Simulation summary

formula	symmetry	system	theory	remark	defect formation energy [eV]
Al6WNb	P4/mmm	neutral niobium-on-aluminum antisite defect (NbAl) (next to 8 Al, 2 Nb and 2 W), 32-atom simulation cell, with respect to the elemental phases	MS2	doubtful: it includes the strain energy of another functional's geometry	1.05